Calculated properties

r2SCAN run on orthorhombic TiSi2 [Cmcm, orthorhombic], vacancy-mediated migration of osmium, replacing titanium, paired with a titanium vacancy, with a < c < b (remark: this method missed its lab check; an upper bound) finished: activation energy for diffusion with a frozen-in vacancy concentration = 4.14 eV
HSE06 run on α-quartz SiO2 [P3221], Al on Si's site next to Zr on Si's site, in its lowest form at each charge (remark: not checked against measurements) finished: relaxation volume ΔV_rel of the 0 charge state = 26.5 Å3
LC-ωPBE-D3(BJ)/SMD//B3LYP-D4 run on Si–N bond-breaking reaction of Si(NHSiH3)(NH2)2-NHSiH3 (a cluster representing silicon nitride) with F⁻ and NH4⁺ in water, extra explicit H2O: 3, etchant: 1 mol/L, preassociated, mechanism: associative (remark: this method missed its lab check) finished: Gibbs energy change ΔG for forming the prereaction complex from the separated reactants at 25 °C = 19.3 kJ mol⁻¹, ΔG‡(TS1) vs. separated reactants (Si–F formation, 25 °C) = 48.7 kJ mol⁻¹, G_rel of the 1st intermediate (adduct, T = 25 °C, referenced to separated reactants) = 41.8 kJ mol⁻¹, relative free energy of the second transition structure (H transfer) at 25 °C, with the sum of the isolated reactants set to zero = 42.1 kJ mol⁻¹, relative Gibbs energy of the adduct INT2 (25 °C, separated reactants as zero) = 25.9 kJ mol⁻¹, relative Gibbs energy of TS3 (Si-N scission, 25 °C, separated reactants = 0) = 40.8 kJ mol⁻¹
r2SCAN+rVV10 with HSE06 band edges run on Mg3CdTe4 [P-43m], Pt on Mg's site, an ordered alloy, with the pure elements as reservoirs (remark: not checked against measurements) finished: defect formation energy at mid-gap = 3.50 eV, lowest-formation-energy charge state at midgap = 0.00 e